First-principles data

Q: What does ωB97M-V//r2SCAN+rVV10 give for H2 adsorbed on methylated amorphous SiO2 (a model of SiOCH), with 2.8 Si-CH3 and 1.4 OH per nm², carrying the product of C-H* + RuO4 → C-(RuO4·H)* (1.45 nm² of surface per supercell) (remark: not checked against measurements; one patch of a glass that a learned potential made; the slab may have a lower form)?
A: The molecular adsorption energy (negative if bound) is -0.08 eV.